[transition-state theory on optB88-vdW//r2SCAN+rVV10] pristine TiN(100), reaction [C2H5S]* + MoCl5 → Cl* + [C2H5S]MoCl4* at a full inhibitor layer of ethanethiol (bound by EtSH → C2H5S* + ½ H2; 5.0 per nm²), 1.78 nm² cell, gas at 10 Pa (remark: not checked against measurements; from a constrained structure, not a true saddle; in the adsorbed product the ligand only bridges to the surface; its electronic state is in doubt; no saddle was found; other bonds change too; the adsorbed precursor is ionized, so this holds only at about one per cell; the product can fall back, so it assumes a further step that takes 1 s; with estimated vibrations): log10 of the net rate per site in s⁻¹ at 250 °C, ignoring competing reactions = 4.1, log10 of the net rate per site in s⁻¹ at 400 °C, ignoring competing reactions = 1.4, log10 of the net rate per site in s⁻¹ at 550 °C, ignoring competing reactions = -1.7
[transition-state theory on HSE06-D3(BJ)//r2SCAN+rVV10] dried amorphous SiO2, with strained, exposed Si and 1.4 free OH per nm², reaction Ru(EtCp)2 → RuC14H17* + H* (Ru(EtCp)2 = bis(ethylcyclopentadienyl)ruthenium) at a full inhibitor layer of aniline (bound by aniline → C6H6N* + H*; 1.4 per nm²), less one molecule per cell,, 1.45 nm² cell, gas at 10 Pa (remark: not checked against measurements; an unconfirmed saddle; crowded by its periodic images; one patch of a glass that a learned potential made; the slab has a lower form; with estimated vibrations): log10 of the net rate per site in s⁻¹ at 150 °C, ignoring competing reactions = 0.2, log10 of the net rate per site in s⁻¹ at 250 °C, ignoring competing reactions = -0.4, log10 of the net rate per site in s⁻¹ at 350 °C, ignoring competing reactions = -0.8
[transition-state theory on r2SCAN+rVV10] clean Cu(111) surface, reaction Ru(tmm)(CO)3 → Ru(CO)3* + tmm* (Ru(tmm)(CO)3 = tricarbonyl(trimethylenemethane)ruthenium) at a full inhibitor layer of butanoic acid (bound by nPrCOOH → C4H7O2* + ½ H2; 6.1 per nm²), 1.48 nm² cell, gas at 10 Pa (remark: not checked against measurements; a surface atom is drawn up, over an unknown barrier; from a constrained structure, not a true saddle; its electronic state is in doubt; the final products' energy is unknown; the inhibitors move aside, over an unknown barrier; with estimated vibrations): log10 of the net rate per site in s⁻¹ at 150 °C, ignoring competing reactions = -42.0, log10 of the net rate per site in s⁻¹ at 250 °C, ignoring competing reactions = -34.1, log10 of the net rate per site in s⁻¹ at 350 °C, ignoring competing reactions = -28.7
[transition-state theory on rev-vdW-DF2//r2SCAN+rVV10] a-HfO₂ (6.7 OH/nm²), reaction [C2H4S2]H* + HfCl4 → [C2H4S2]HfCl3* + HCl at a full inhibitor layer of 1,2-ethanedithiol (bound by ethanedithiol + OH* → C2H5S2* + H2O; 3.3 per nm²), less one molecule per cell,, 1.19 nm² cell, gas at 10 Pa (remark: not checked against measurements; one patch of a glass that a learned potential made; with estimated vibrations): log10 of the net rate per site in s⁻¹ at 150 °C, ignoring competing reactions = 0.0, log10 of the net rate per site in s⁻¹ at 250 °C, ignoring competing reactions = 0.1, log10 of the net rate per site in s⁻¹ at 350 °C, ignoring competing reactions = 0.1
[transition-state theory on rev-vdW-DF2//r2SCAN+rVV10] bare Ru(0001), reaction Ru(tmm)(CO)3 → C7H5O3Ru* + H* (by C-H scission; Ru(tmm)(CO)3 = tricarbonyl(trimethylenemethane)ruthenium) at a full inhibitor layer of (3-aminopropyl)triethoxysilane (bound by APTES → SiC9H22NO3* + ½ H2; 1.3 per nm²), 1.57 nm² cell, gas at 10 Pa (remark: not checked against measurements; assumes that the H is carried off; with estimated vibrations): log10 of the net rate per site in s⁻¹ at 150 °C, ignoring competing reactions = -1.5, log10 of the net rate per site in s⁻¹ at 250 °C, ignoring competing reactions = -1.5, log10 of the net rate per site in s⁻¹ at 350 °C, ignoring competing reactions = -1.4
[transition-state theory on rev-vdW-DF2//r2SCAN+rVV10] clean W(110) surface, reaction Ta(NMe2)5 → Ta(NMe2)4* + NMe2* (Ta(NMe2)5 = pentakis(dimethylamido)tantalum) at a full inhibitor layer of aniline (bound by aniline → C6H6N* + ½ H2; 2.7 per nm²), less one molecule per cell,, 1.48 nm² cell, gas at 10 Pa (remark: not checked against measurements; a product has no bond to the surface, and might desorb; the product can fall back, so it assumes a further step that takes 1 s; with estimated vibrations): log10 of the net rate per site in s⁻¹ at 150 °C, ignoring competing reactions = -17.6, log10 of the net rate per site in s⁻¹ at 250 °C, ignoring competing reactions = -16.8, log10 of the net rate per site in s⁻¹ at 350 °C, ignoring competing reactions = -17.0
[transition-state theory on rev-vdW-DF2//r2SCAN+rVV10] hydroxylated hexagonal La2O3(0001), with 10.0 OH per nm², reaction HfCl4 → HfCl3* + Cl* at a full inhibitor layer of aniline (bound by aniline + OH* → C6H6N* + H2O; 3.3 per nm²), less one molecule per cell,, 1.20 nm² cell, gas at 10 Pa (remark: not checked against measurements; from a constrained structure, not a true saddle; other bonds change too; the inhibitors move aside, over an unknown barrier; the slab has a lower form; the surface has many forms, and lower ones may exist; with estimated vibrations): log10 of the net rate per site in s⁻¹ at 150 °C, ignoring competing reactions = 4.1, log10 of the net rate per site in s⁻¹ at 250 °C, ignoring competing reactions = 3.3, log10 of the net rate per site in s⁻¹ at 350 °C, ignoring competing reactions = 0.6
[transition-state theory on r2SCAN+rVV10] a-Al₂O₃ (7.2 OH/nm²), reaction MoF6 → MoF5* + F* at a full inhibitor layer of butylphosphonic acid (bound by BuPO3H2 + OH* → PC4H10O3* + H2O; 5.4 per nm²), less one molecule per cell,, 1.11 nm² cell, gas at 10 Pa (remark: not checked against measurements; a higher saddle may lie on the way; an unconfirmed saddle; one patch of a glass that a learned potential made; the product can fall back, so it assumes a further step that takes 1 s; the reference layer relaxed to a lower form; the slab has a lower form; with estimated vibrations): log10 of the net rate per site in s⁻¹ at 250 °C, ignoring competing reactions = -1.9